Calculated properties

DFT (r2SCAN) gives Zr substituting for Ti (site 3 of 4) in WTi2C2Si (space group P3m1) (1 in 16) a cell parameter a of 3.076 angstrom, a cell length c of 17.70 angstrom, a mean dopant-site bond length (CN = 3) of 2.224 angstrom and a volume change per atom of 1.180 %.
DFT (LDA) predicts that a (001)-oriented NiAl12 surface (space group Im-3, no. 204) (t_film = 3.7 Å) has a near-Fermi-level density of states (DOS, window half-width ≈ 0.2 eV) of 0.393 states/eV per atom.
DFT (r2SCAN) predicts that the (110) surface of Sc2RuBi (space group P4/mmm) (9.2 Å film) has a computed Eg of 0.00 eV.
PET-OMAD-S (machine-learned potential) predicts that Hf3Nb2Mo3C4 (space group P3m1, no. 156) has a formation energy per atom of -0.24 eV/atom.
DFT-PBEsol gives a (010)-oriented MgPt2Si2 surface (space group C2/m, no. 12) (t_film = 3.4 Å) a workfunction of 4.68 eV.
DFT (r2SCAN) gives In_Pd in Ba8Pd3Cu (space group R-3m, no. 166) (1-in-6 replacement) a near-Fermi-level density of states (DOS, window half-width ≈ 0.4 eV) of 0.853 states/eV per atom.
PBEsol+D3(BJ) predicts that a (100)-oriented Cd2SeTe surface (space group P4/nmm, no. 129) (t_film = 4.2 Å) has a computed smallest valence-to-conduction band gap at the same k-point of 0.667 eV.
PET-OMat-S (machine-learned potential) gives Sb substituting for Se in Cd7S5Se2 (space group I-4m2) (1 in 4) a substitution energy of 2.10 eV.
r²SCAN+rVV10 predicts that a (001)-oriented Y4Ge2N surface (space group I4/mmm, no. 139) (t_film = 15.1 Å) has a workfunction of 2.79 eV.
DFT-PBEsol predicts that a neutral Co-on-Hf antisite in HfCo2Ga (space group Fm-3m) (32-atom cell) has a near-Fermi-level density of states (DOS, window half-width ≈ 0.4 eV) of 0.673 states/eV per atom, a spin polarization near EF of 7.36 %, a M_tot per cell of 10.54 μB and a largest atomic spin magnetic moment of 1.557 μB.
DFT-PBEsol predicts that Cs4IrS3O (space group P1, no. 1) (remark: not the ground state) has a net magnetic moment μ of 0.32 μB/atom.
EAM (force field) gives Fe2Co2Al7 (space group C2/m, no. 12) a softest optical mode frequency at q = 0 (negative if unstable) of 23.10 cm^-1.